First-principles data

Ga2GeO5 (Pnnm) was studied in PBEsol, where its E_f equals -1.88 eV/atom. Within PBEsol+SOC, the (110) surface of MnNi2Al3 (P4/mmm) (4.0 Å film) is found to have a magnetization M of 0.54 μB per atom.